With PBEsol ΔSCF on HSE06 geometries, we obtain for a Zr atom (bonded to 6 O at 1.98 to 2.41 Å; 7.3 Å from the defect's centre; 1.5 Å into the orthorhombic Hf0.5Zr0.5O2 from the interface) at an O vacancy with added H (charge +3; 1.4 Å into the amorphous SiO2 from the interface) in a stack of o-phase Hf0.5Zr0.5O2(100) on an amorphous SiO2 layer (remark: atoms' shifts narrowly missed their lab check; one small model of the interface; the alloy is an ordered stand-in; includes a wider rearrangement of the stack; atoms move off their sites; the passivant doesn't stay bonded at the defect) a XPS binding-energy shift of Zr 3d from the same atom's defect-free value of 0.51 eV, an initial-state part of the defect-induced Zr 3d BE shift (same atom, with vs. without the defect) of 0.62 eV and a Zr 3d chemical shift due to final-state effects, relative to the same atom in the defect-free system of -0.11 eV.

With r2SCAN ΔSCF, we obtain for Cl on O's site next to Mg on Zr's site in monoclinic ZrO2 (P21/c) (charge -1, on the O site with 3 Zr at 2.05 to 2.16 Å, atom: Zr with 6 O at 2.05 to 2.26 Å and 1 Cl at 2.54 Å, 2.5 Å from the defect) (remark: such values missed their lab check, which had only other elements) a Zr 3d XPS chemical shift relative to the defect-free host of -0.17 eV, an initial-state Zr 3d binding-energy shift with respect to the pristine crystal of -0.12 eV and a ΔE_B(Zr 3d) due to final-state effects (vs. the pristine host) of -0.05 eV.

With HSE06 ΔSCF on r2SCAN geometries, we obtain for a zirconium–vacancy defect pair (Zr_Y–V_O) in C-type Y2O3 (charge -1, on the Y site with 6 O at 2.25 to 2.33 Å, atom: Zr with 5 O at 2.09 to 2.39 Å, part of the defect) (remark: such values missed their lab check, which had only other elements; the ground state's spin is unsure) a Zr 3d XPS chemical shift vs. Zr on the Y site (q = +1) of -2.72 eV.